First-principles data

Formula, Case, Functional, Remark, "Segregation energy at the most stable site, relative to a substitutional site in bulk Ir (negative = favorable segregation) [eV]"
Si at the Σ5 (001) twist boundary in face-centred cubic Ir, one solute atom per 0.74 nm², RPBE, the same calculation in r2SCAN missed its lab check, -0.73